Simulation summary

low-density amorphous InGaZnO4 (5.24 g/cm³), O atom (bonded to 1 In and 2 Ga at 1.88 to 2.23 Å), pristine, quenched model 1; HSE06 on r²SCAN geometries (remark: such values missed their lab check; a learned potential made the glass); quadrupole coupling C_Q of ¹⁷O: 4.84 MHz